Computed values

InGaZnO$_4$ in the amorphous state, In atom (with a share of the trapped electrons; neighbours O at 2.14, 2.18 and 2.24 Å; nearest metal Zn at 2.94 Å; 2.59 Å from the defect) at interstitial H (charge -1; as a hydroxyl; nearest metals Zn at 2.4 Å, In at 2.6 Å, In at 2.6 Å, Zn at 2.8 Å and In at 3.2 Å) | r²SCAN (remark: a learned potential made the glass; it may ionize in a larger cell; metals trap two of the electrons, and in HSE06 such forms are almost never as stable as charge +1; includes a lasting rearrangement of the glass) | Δn$_s$ in the atomic sphere relative to the same atom without the defect 0.25
amorphous SiO$_2$ surface with an OH density of 4.1 nm⁻², reaction [C4H10O2Si]H* + MoO2Cl2 → [C4H10O2Si]MoO2Cl* + HCl at a full inhibitor layer of butyltrihydroxysilane (bound by Si(nBu)(OH)3 + H* → SiC4H11O2* + H2O; 2.8 per nm²), less one molecule per cell,, slab cell with a surface area of 1.45 nm² | r2SCAN+rVV10 (remark: not checked against measurements; an unconfirmed saddle; one patch of a glass that a learned potential made; the slab has a lower form) | transition-state level, with the zero of energy at the separated reactants -0.33 eV | transition-state energy relative to the adsorbed state 0.72 eV